[rev-vdW-DF2] Ta(CH3O)3(NH) adsorbed on the N termination of epsilon-TaN(10-11): adsorbate Ta–N bond length = 2.21 Å